First-principles data

We ran DFT (r2SCAN) on K4Zn5W6O25 (R3, no. 146) and found that its ΔE_f is -2.10 eV atom⁻¹. When TlLa8Ga15O36 (Pm, no. 6) is calculated with r²SCANh, the mean atomic volume is 13.4 A^3/atom.